{"formula": "tetragonal YbSe2", "sg": "P4/nmm", "xc": "DFT (r2SCAN)", "11 component of the elastic stiffness tensor in Voigt notation [GPa]": 118, "12 component of the elastic stiffness tensor in Voigt notation [GPa]": 81.0, "13 component of the elastic stiffness tensor in Voigt notation [GPa]": 31.0, "33 component of the elastic stiffness tensor in Voigt notation [GPa]": 95.1, "44 component of the elastic stiffness tensor in Voigt notation [GPa]": 21.0, "66 component of the elastic stiffness tensor in Voigt notation [GPa]": 58.2}
{"formula": "tetragonal VNi14In", "sg": "P4/mmm", "xc": "DFT (r2SCAN)", "on-site magnetic moment m_V [μ_B]": -0.89}